{"compound": "initially clean Nb(110) after adsorption of 4.3 N atoms per nm²", "system": "reaction NH3(g) → N(surface) + 3/2 H2(g), cell area 0.92 nm²", "method": "RPBE//r²SCAN+rVV10", "remark": "r2SCAN+rVV10 missed its lab check", "mean energy of reaction for building up this coverage from zero [eV]": -1.40}
{"compound": "H/β-Si3N4(10-10) (4.5 adatoms per nm² on the initially bare surface)", "system": "reaction H(g) → H(surface), cell area 1.32 nm²", "method": "rev-vdW-DF2//r²SCAN+rVV10", "remark": "not checked against measurements; a rebuilt layer, which a real surface needn't reach", "mean energy of reaction for building up this coverage from zero [eV]": -4.01}